{"compound": "a-InGaZnO₄ obtained at a quenching rate of 3 K ps⁻¹", "system": "Zn atom (bonded to 4 O; 3.97 Å from the defect) at interstitial H (charge -1; as a hydroxyl; nearest metals Ga at 2.6 Å, Ga at 2.6 Å, Zn at 3.1 Å, Zn at 3.1 Å and Zn at 3.2 Å)", "method": "LAK on r2SCAN geometries", "remark": "such values missed their lab check; a learned potential made the glass; metals trap two of the electrons, and in HSE06 such forms are almost never as stable as charge +1; includes a lasting rearrangement of the glass", "⁶⁷Zn NMR quadrupolar coupling parameter C_Q [MHz]": 29.7}
{"compound": "a-In–Ga–Zn–O with cation ratio In:Ga:Zn = 3:1:2", "system": "Zn atom (bonded to 5 O; 3.35 Å from the defect) at interstitial H (charge -1; as H on metal; nearest metals Zn at 1.7 Å, In at 1.9 Å, In at 2.8 Å, Zn at 3.0 Å and Zn at 3.2 Å)", "method": "DFT-r2SCAN", "remark": "such values missed their lab check; a learned potential made the glass; usually not the lowest form at this charge; includes a lasting rearrangement of the glass", "⁶⁷Zn NMR quadrupolar coupling parameter C_Q [MHz]": 25.8, "electric-field-gradient (EFG) asymmetry η": 0.53}
{"compound": "a-In-Zn-O (cation ratio In:Zn = 1:3)", "system": "Zn atom (bonded to 4 O; to 3 O without the defect; 2.35 Å from the defect) at an O vacancy (charge 0; the missing O was bonded to 2 In and 2 Zn; nearest metals In at 1.7 Å, Zn at 2.3 Å, In at 2.5 Å, Zn at 2.6 Å and Zn at 3.1 Å)", "method": "DFT-r2SCAN", "remark": "such values missed their lab check; a learned potential made the glass; it may ionize in a larger cell; includes a lasting rearrangement of the glass; the sign means little, as η is near 1", "⁶⁷Zn NMR quadrupolar coupling parameter C_Q [MHz]": 20.1, "electric-field-gradient (EFG) asymmetry η": 0.91}